Calculated properties

[CCSD(T)//ωB97X-D3(BJ)] gas-phase dissociative electron attachment e⁻ + NMe3 → CH2NMe2⁻ + H, parent molecule: trimethylamine (remark: not checked against measurements): thermochemical threshold at 0 K = 4.13 eV
[r2SCAN-D4//ωB97X-D3(BJ)] gas-phase dissociative ionization e⁻ + AlMe(nPr) → Al(nPr)⁺ + CH3 + 2 e⁻ (remark: not checked against measurements): thermochemical threshold at 0 K = 9.14 eV
[B2GP-PLYP-D3(BJ)//ωB97X-D3(BJ)] gas-phase dissociative ionization e⁻ + Ti(NH2)2(NMe2) → Ti(NH2)2⁺ + NMe2 + 2 e⁻ (remark: not checked against measurements): thermochemical threshold at 0 K = 10.01 eV
[ωB97M-V//ωB97X-D3(BJ)] the gas-phase dissociative ionization e⁻ + SiCl(NCO) → Si(NCO)⁺ + Cl + 2 e⁻ (remark: not checked against measurements): thermochemical threshold at 0 K = 11.25 eV